Calculated properties

r2SCAN gives a Fe$_\text{In}$ center (next to 1 As and 3 P) in ordered InAs$_{0.5}$P$_{0.5}$ in P3m1 (1 in 18) a cell length a of 4.217 Å, a c-axis length of 6.933 Å, an average distance from the dopant site to its 4 nearest neighbors of 2.411 Å and a relative change in mean atomic volume of -1.415 %.
PBE gives the (100) surface of ε-tricopper antimonide (6.4 Å film) a surface energy σ of 0.68 J/m^2.
rVV10 predicts that a V$_\text{Ge}^{0}$ center in ordered Ge$_{0.5}$SiSn$_{0.5}$C in P3m1 (24-atom cell) has a N(E) within ~0.4 eV of E$_F$ of 0.171 states/eV per atom.
PBE+D3(BJ) gives Si substituting for P in wurtzite AlP in P63mc (1 in 18) (remark: doubtful) a total magnetization of the cell of 0.000 Bohr magnetons and a largest single-site spin moment (m$_{max}$) of 0.000 Bohr magnetons.